Computed values

Formula, Space group, Functional, Result
Tl₄ThTe₄, C2/m, r2SCAN+rVV10, electron mass (along b) 0.59 m_e; electron mass (at 7° from [10−1]) 0.70 m_e; electron mass (at 12° from [101]) 0.86 m_e
Zr₃Ni₃PdAs₄, Pm, r²SCAN, nearest neighbours (Ni–As) 2.34 Å; nearest neighbours (Pd–As) 2.50 Å; nearest neighbours (Zr–As) 2.62 Å